DFT results

formula	space group	case	functional	remark	result
Zr5B3	Cmcm	-	r2SCAN meta-GGA	the magnetic order is undecided	largest atomic moment 0.09 μB; magnetisation 0.05 T; size of the spin polarisation at Fermi level 9 %
TiBe3MgB3P3O18	P31c	-	HSE06 hybrid DFT	-	theoretical band gap 4.42 eV
HgCuO2	P2_1/c	(11-1) facet	r2SCAN meta-GGA	-	ionization energy 5.80 eV
TlCo4La4	Cmc2_1	-	r2SCAN meta-GGA	-	formation energy -0.15 eV per atom
Sc2CuTe2F4	C2/m	-	r2SCAN+rVV10	-	formation energy -2.77 eV per atom
Mo2ThAcRa4O12	P2/m	-	HSE06 hybrid DFT	-	largest atomic moment 1.01 μB; magnetisation 0.00 T
ZnCu2O2	P1	-	r2SCAN meta-GGA	-	volume 12.3 Å³ per atom
FeScGeSe5	P21/m	-	r2SCAN+rVV10	-	largest atomic moment 3.33 μB; magnetisation 0.00 T; lead of parallel spins over the best other order -313 meV per magnetic atom
Au2NiAs2	P4/mmm	-	r2SCAN+rVV10	-	theoretical band gap 0.00 eV
TaSr3O5	P4/mmm	-	r2SCAN meta-GGA	-	magnetic moment 0.00 μB per atom
Au2O2F6	P-1	-	r2SCAN+rVV10	-	largest atomic moment 0.57 μB; magnetisation 0.00 T; lead of parallel spins over the best other order -8 meV per magnetic atom
YScO3	R-3	-	HSE06 hybrid DFT	-	theoretical least direct gap 6.34 eV
Ti3AlO6	Cc	-	r2SCAN meta-GGA	-	volume 10.1 Å³ per atom
NiGaTe2	P-3m1	-	r2SCAN+rVV10	-	density 6.61 g/cm³; energy above competing phases 15 meV/atom; cohesive energy 3.56 eV/atom; states at Fermi level 0.33 per eV per atom
α-MnSO4	-	-	r2SCAN+U with spin-orbit coupling	-	canting angle 0.10 °; weak moment per magnetic atom 0.009 μB
Hf6Nb2Mn11	R-3m	-	r2SCAN meta-GGA	-	volume 16.3 Å³ per atom
BrF3	Cmc21	-	r2SCAN+rVV10	-	density 3.81 g/cm³; energy above competing phases -27 meV/atom; cohesive energy 1.99 eV/atom
Fe2Ni2Ir	P2/m	-	r2SCAN meta-GGA	-	formation energy -0.11 eV per atom
Pb3O2	Pbcm	-	r2SCAN+rVV10	-	density 10.09 g/cm³; energy above competing phases 18 meV/atom; cohesive energy 4.00 eV/atom; states at Fermi level 0.10 per eV per atom
NbTi2Zr	P-3m1	-	r2SCAN meta-GGA	-	magnetic moment 0.00 μB per atom
Sc2Ca2O5	Pnnm	-	r2SCAN meta-GGA	-	density 3.78 g/cm³; energy above competing phases 24 meV/atom; cohesive energy 6.50 eV/atom
WPtSe3	P-1	-	r2SCAN+rVV10	-	volume 21.7 Å³ per atom
FeGa2Te5	Pmma	-	r2SCAN+rVV10	-	largest atomic moment 3.37 μB; magnetisation 0.00 T; size of the spin polarisation at Fermi level 0.00 %; lead of parallel spins over the best other order -47 meV per magnetic atom
Mo3YO6	Ia-3	-	r2SCAN+U, by a search for non-collinear orders	-	net moment with spins free to turn 0.00 μB per formula unit